Computed values

| Compound | Symmetry | Case | Functional | Remark | Result |
|---|---|---|---|---|---|
| reaction Ta((CH3)3CN)(N(CH3)2)2(NH)* → Ta((CH3)3CN)(N(CH3)2)2* + NH* on N-terminated ε-TaN(10-11) | - | - | harmonic transition-state theory on RPBE//rev-vdW-DF2 | - | log10 of the forward rate constant in s⁻¹ (200 °C) -0.1; log10 of the forward rate constant in s⁻¹ (300 °C) 1.9; log10 of the forward rate constant in s⁻¹ (400 °C) 3.4; log10 of the backward rate constant in s⁻¹ (300 °C, per site at unit coverages) -4.7 |
| [In(H2O)6]³⁺ + H2NSO3⁻ ⇌ [In(H2NSO3)(H2O)5]²⁺ + H2O in water | - | ligand, in any protonation state: sulfamate | LC-ωPBE-D3(BJ)/SMD//B3LYP-D4 with no outer waters | the same calculation in ωB97M-V/SMD missed its lab check; the method's mean absolute error on like measurements is 8.8 log units | log10 of the binding constant at 25 °C 3.6 |
| initially bare monoclinic HfO2(-111), then modified (O replaced by 2 Br: 0.8 per nm²) | - | recoil ejection of Br from the surface, Br atom 0.20 Å below the topmost atom, with 2 Br-Hf bonds to the surface, recoil along the outward surface normal, 1.31 nm² cell, 0 K | r²SCAN | - | mean length of its Br-Hf bonds to the surface (before the kick) 2.78 Å; Bader charge of the kicked Br (before the kick) -0.66 e; mean Bader charge of the Hf bonded to it (before the kick) 2.58 e |
| non-crystalline InGaZnO4 | - | O atom (bonded to 2 In and 1 Ga; 3.06 Å from the defect) at interstitial H (charge +1; as a hydroxyl; nearest metals In at 2.4 Å, In at 2.6 Å, Ga at 2.9 Å, In at 3.0 Å and Ga at 3.1 Å) | r²SCAN | such values missed their lab check; a learned potential made the glass | quadrupole coupling C_Q of ¹⁷O -3.94 MHz; field-gradient asymmetry η 0.85 |
| N on O's site in amorphous In-Ga-Zn oxide (In:Ga:Zn = 1:1:2) | - | at an O site originally bonded to Zn at 1.93 Å, Zn at 2.01 Å, In at 2.08 Å, Zn at 2.11 Å | DD-PBE0 | a learned potential made the glass; not checked against measurements, and a related check on crystals missed; one site in one model | transition level below conduction band (+1/-1) 1.11 eV; transition level above valence band (+1/-1) 2.39 eV |
| one adsorbed Au atom on the bare (10-10) surface of AlN | - | - | transition-state theory on rev-vdW-DF2 with r2SCAN+rVV10's prefactor | the same calculation in r2SCAN+rVV10 missed its lab check on barriers | rate per path of hopping in the second easiest direction (25 °C) 5.7 s⁻¹; rate per path of hopping in the second easiest direction (100 °C) 1300 s⁻¹; rate per path of hopping in the second easiest direction (250 °C) 680000 s⁻¹; rate per path of hopping in the second easiest direction (400 °C) 2.1e+07 s⁻¹ |
| 180°-twisted SnS2 bilayer with AbC AcB stacking | - | P⊥ = 1 GPa, sites bottom → top, anions uppercase | rev-vdW-DF2 | not checked against measurements | valence band maximum relative to the vacuum above -6.869 eV; conduction band minimum relative to the vacuum above -5.536 eV |
| Langmuir–Hinshelwood step acac(a) + NH3(a) → Hacac(a) + NH2(a) over Pt(111) | - | Hacac: acetylacetone (enol), acac: acetylacetonate | optB88-vdW//rev-vdW-DF2 | not checked against measurements | reaction energy (each species adsorbed separately) 0.31 eV |
| reaction W(cyclo[CCHCHCHCHCH])(C6H6)* → W(C6H6)* + cyclo[CCHCHCHCHCH]* on Si-terminated tetragonal WSi2(112) | - | - | rev-vdW-DF2 | this method missed its lab check | activation barrier from the adsorbed reactant 0.21 eV |
| Ta at the coincidence boundary between Ru (0001) and 3C-SiC (111) terminated by Si | - | one solute per 0.76 nm² of interface, lattice-matched at 4:3 surface cells with a 30° twist, mismatch strain of 1.4% and 1.4% taken up by SiC | r²SCAN | this method missed its lab check; an idealized interface, with no sites tried inside the SiC; a lower, rearranged form on a fracture surface isn't counted; includes a transfer of charge that parted faces wouldn't have | Rice-Wang change in the work of separation per solute atom (negative if embrittling) (solute on the SiC fracture surface) 3.04 eV; change in the work of separation per area (solute on the SiC fracture surface) 0.64 J/m² |
| clean silicon (100) surface with p(2×2) ordering of buckled dimers | - | B2H6 adsorbed, 1.18 nm² supercell | optB88-vdW//r2SCAN+rVV10 | not checked against measurements | molecular adsorption energy (negative if bound) -0.44 eV |
| gas-phase reaction Nb(NtBu)(NEt2)3 → Nb(NtBu)H(NEt2)2 + EtN=CHMe | - | - | ωB97M(2)//PBE0-D3(BJ) | not checked against measurements | reaction enthalpy at 298 K 161.5 kJ/mol |
| bare W(110) surface | - | reaction HfCp(NMe2)3 → Hf(C5H5)(NMe2)2* + NMe2* (HfCp(NMe2)3 = (cyclopentadienyl)tris(dimethylamido)hafnium) at a full inhibitor layer of thiophene (bound by thiophene → C4H4S*; 2.7 per nm²), 1.48 nm² supercell | r2SCAN+rVV10 | other bonds change too | reacting Hf-N distance at the transition state 2.78 Å; reacting Hf-W distance at the transition state 4.58 Å; reacting N-W distance at the transition state 2.46 Å |
| amorphous In-Ga-Zn oxide (In:Ga:Zn = 1:2:1) | - | Zn atom (neighbours O at 1.94, 2.01, 2.05 and 2.19 Å; H at 1.78 Å; nearest metal Ga at 2.90 Å; 1.78 Å from the defect) at interstitial H (charge 0; as H on metal; nearest metals Zn at 1.8 Å, Ga at 2.2 Å, In at 3.2 Å, In at 3.3 Å and Ga at 3.3 Å) | HSE06 on r2SCAN geometries | a learned potential made the glass; the structure isn't a minimum in HSE06; this form is never the stable one in HSE06 | net s spin on the atom (in its PAW sphere) -0.010 electrons; net p spin on the atom (in its PAW sphere) 0.008 electrons; net d spin on the atom (in its PAW sphere) 0.046 electrons |
| Cr-doped zinc-blende AlN (4.17% of cations replaced) | - | fully relaxed Al46Cr2N48 supercell, one special quasi-random structure | PBEsol | not checked against measurements | lattice constant a 4.381 Å |
| transfer of one hydrogen atom from adsorbed MoO2(NH3)Br to the Mo/N-terminated β-Mo2N(001) surface to leave adsorbed MoO2(NH2)Br | - | - | rev-vdW-DF2 | this method puts whole depositions too far uphill | reaction energy (each species adsorbed separately) -1.11 eV |
| N_O in amorphous In-Zn oxide (In:Zn = 1:1) | - | EF at CBM, vs. ½N2 and ½O2, original O-site coordination: 1 Zn (1.95 Å) + 2 In (2.05, 2.11 Å) | HSE06 | a learned potential made the glass; not checked against measurements, and a related check on crystals missed; a single hole may be bound too weakly; one site in one model | formation energy (charge 0) 4.59 eV |
| ditungsten carbide | P-31m | Mo atom occupying a W lattice site, element-rich limits at μi = μi(pure element) or where a vacancy formation energy reaches zero, other compounds neglected | RPBE on r2SCAN geometries | not checked against measurements | solution energy (W-rich, Mo from bulk Mo) -0.25 eV; solution energy (C-rich, Mo from bulk Mo) -0.31 eV |
| SiO2 on Si0.5Ge0.5(001) strained to the silicon lattice | - | Si dangling bond (backed by two Si and one Ge, a model of the Pb1 centre) near the interface, 1.0 Å into the Si0.5Ge0.5 from interface 1, Fermi level at the VBM of Si0.5Ge0.5, against H2 molecules | HSE06 | one site in one model; not checked against measurements | formation energy from the H-passivated site (charge +1) 1.41 eV; formation energy from the H-passivated site (charge 0) 1.06 eV; formation energy from the H-passivated site (charge -1) 1.56 eV |
| H:Si0.5Ge0.5(100)-(2×1) with both atoms of every dimer singly H-terminated | - | O atom (in C5H3F6O2; bonded to C, and to Si of the surface; accepting an H bond from O) of reacted hexafluoroacetylacetone (enol) (turned into C5H3F6O2 (with H from the slab, on Si)), θ = 0.82 nm⁻² | PBEsol ΔSCF on r2SCAN+rVV10 geometries | not checked against measurements; one random arrangement of the alloy; other products may be lower | core-level O 1s binding-energy shift (relative to O bonded to C in gaseous Hhfac) -1.90 eV |
| gas-phase dissociative ionization e⁻ + GaMeF → GaMe + F⁺ + 2 e⁻ | - | - | PBE0-D3(BJ)//ωB97X-D3(BJ) | not checked against measurements | thermochemical threshold energy at 0 K 21.44 eV |
| dissociation of Mo((CH3)3CN)2* into Mo((CH3)3CN)* and (CH3)3CN* on Mo(110) | - | - | RPBE//rev-vdW-DF2 | a ligand is bound by another atom than usual; the saddle is mainly another motion than the bond's breaking | activation barrier from the adsorbed reactant 0.32 eV |
| CF on clean Rh(111) | - | coverage 1.01 × 10¹⁴ cm⁻², molecular state | RPBE | - | shortest bond from adsorbate C to surface Rh 1.98 Å |
| a-SiCN:H with 39 at.% H (modeled as Si36N22C28H54) | - | reaction Si-C + HF → Si-F + H-C of one molecule with one Si-C bond, attack on Si bonded to 3 N and 1 C, cleaving one typical 1.89 Å bond to C that carries 2 H and 2 Si, at 107°, 110° and 115° to that bond | r2SCAN+rVV10 | this method missed its lab check on reaction energies; the glass is a bond-switching model | reaction energy (from the free gas and the empty glass, negative if favourable) -0.56 eV |